Calculated properties

Crystal; Symmetry; Method; abs(E_FM − E(lowest non-FM order)) in the RPA [meV per magnetic atom]
CuFeO3; R-3; derived from the RPA on the spins' coupling (on r2SCAN+U's orbitals); 263
MnFe2O4; Cmcm; derived from the RPA on the spins' coupling (on r2SCAN+U's orbitals); 128